Simulation summary

HfWN<sub>2</sub> [P-6m2] (-2.4% strain along [0001], no Poisson relaxation) was studied in WC, where its electronic DOS in a window of about ±0.2 eV centered on the Fermi energy equals 0.370 states/eV per atom. SrFe<sub>2</sub>TiO<sub>6</sub> [R32] was studied in LAK (remark: not the ground state), where its maximum local spin moment equals 4.107 μ_B. Sn2Ge2SeSTe2 [Pm] (-3% biaxial strain in the (001) plane) was studied in LDA, where its volume per atom equals 24.4 Å3/atom. NbWMo<sub>2</sub>Se<sub>8</sub> [P3m1] (at p = 6 GPa) was studied in GFN1-xTB (tight binding), where its volume per atom equals 17.4 Å3/atom. Cs2PdI6 [No. 139] was studied in HSE06@PBE, where its calculated smallest valence-to-conduction band gap at the same k-point equals 1.250 eV. Within HSEsol, a 2D sheet of tin(IV) selenide (SnSe<sub>2</sub>) is found to have an E<sub>vac</sub> − E<sub>CBM</sub> of 5.65 eV. A 2D sheet of ordered MoSe<sub>0.5</sub>Te<sub>1.5</sub> was studied in r2SCAN (remark: doubtful: it includes the strain energy of another functional's geometry), where its E<sub>form</sub> equals -0.40 eV atom⁻¹. Within SevenNet-0 (machine-learned potential), BaLaMn<sub>2</sub>Sb<sub>4</sub> [I4mm] is found to have a lowest zone-centre optic mode frequency (negative when imaginary) of -36.59 cm-1. Within PBEsol, MgCd<sub>2</sub>ZnTe<sub>4</sub> [P3m1] is found to have an E<sub>form</sub> of -0.48 eV atom⁻¹. Within rev-vdW-DF2, HfSSe [P3m1] is found to have a volume per atom of 23.6 Å3/atom. lead zirconate titanate 50/50 (Pb<sub>2</sub>ZrTiO<sub>6</sub>) [R3m] was studied in PBE, where its volume per atom equals 13.9 Å3/atom. In<sub>2</sub>GaAlO<sub>6</sub> [Cm] was studied in MACE-MPA-0 (machine-learned potential), where its lowest zone-centre optic mode frequency (negative when imaginary) equals 32.68 cm-1. Within PBEsol, SnGeSiN<sub>4</sub> [Pm] (-3.6% (100) biaxial strain, out-of-plane dimension fixed) is found to have an average nearest-neighbor distance of 1.785 Å, a distance from silicon to the closest atom in its first coordination shell of 1.693 Å and a distance from silicon to the furthest atom in its first coordination sphere of 1.758 Å. Within PET-OMAD-S+D3(BJ) (machine-learned potential), Bi2SSeTe [R3m] is found to have a lowest zone-centre optic mode frequency (negative when imaginary) of 48.30 cm-1. LuBiAl2O6 [P4/mmm] was studied in r2SCAN (remark: doubtful), where its harmonic mean of the directional hole effective masses equals 1.020 m_e. TaRu [P4/mmm] was studied in PET-OMat-S (machine-learned potential), where its elastic modulus C<sub>44</sub> equals 58.16 GPa, its Poisson's ratio (Hill) equals 0.377, its polycrystalline longitudinal elastic wave velocity v<sub>l</sub> equals 4.776 km s⁻¹, its speed of sound (shear waves, polycrystal) equals 2.121 km s⁻¹ and its Θ<sub>D</sub> (elastic) equals 282.9 K.